Simulation summary

Within HSE06, as a correction to r2SCAN+rVV10, the (10-10) hexagonal Cd(OH)Cl surface [P63mc] (against: Si) is found to have an IP_HSE06 of 8.38 eV and an electron affinity (EA) from the HSE06 hybrid functional of 4.32 eV.
Within HSE06, as a correction to r2SCAN+U+rVV10, the (0001) rhombohedral MnCrHfO7 surface [R-3] is found to have an IP_HSE06 of 9.92 eV and a depth of the HSE06 conduction band edge below the vacuum level at the most stable surface of 6.12 eV.
Within HSE06, as a correction to r2SCAN+rVV10, the (-111) triclinic Cs4Ni2Te5S surface [P1] (remark: a learned potential puts a cut that couldn't be used 0.10 J/m² lower) is found to have an IP_HSE06 of 4.10 eV and a depth of the HSE06 conduction band edge below the vacuum level at the most stable surface of 2.54 eV.
the (11-2) monoclinic PbF3 surface [P2/c] was studied in HSE06, as a correction to r2SCAN+rVV10, where its IP_HSE06 equals 9.26 eV and its depth of the HSE06 conduction band edge below the vacuum level at the most stable surface equals 5.84 eV.
Within HSE06, as a correction to r2SCAN+rVV10, the (11-20) hexagonal BeTe surface [P63mc] is found to have an IP_HSE06 of 5.58 eV and an electron affinity (EA) from the HSE06 hybrid functional of 2.70 eV.
Within HSE06, as a correction to r2SCAN+rVV10, the (110) surface of Li6MgTe4 [Cmcm] (against: InP) (remark: from the mean of two faces 0.5 eV apart) is found to have an IP_HSE06 of 5.26 eV and an electron affinity (EA) from the HSE06 hybrid functional of 2.02 eV.
The (001) surface of LaSc(BO3)2 [P21] (against: SiC) was studied in HSE06, as a correction to r2SCAN (remark: about 0.7 eV more on a face of like energy), where its IP_HSE06 equals 7.60 eV and its electron affinity (EA) from the HSE06 hybrid functional equals 1.29 eV.
Within HSE06, as a correction to r2SCAN+U+rVV10, the (001) triclinic Ni6Mo2Sb2O17 surface [P-1] is found to have an IP_HSE06 of 9.47 eV and a depth of the HSE06 conduction band edge below the vacuum level at the most stable surface of 6.16 eV.
the (100) triclinic BiSb3O4(AsO4)4 surface [P1] was studied in HSE06, as a correction to r2SCAN+rVV10, where its IP_HSE06 equals 9.46 eV.
Within HSE06, as a correction to r2SCAN+rVV10, the (010) surface of WO(PO4)F [Cmcm] is found to have an IP_HSE06 of 10.50 eV and a depth of the HSE06 conduction band edge below the vacuum level at the most stable surface of 5.91 eV.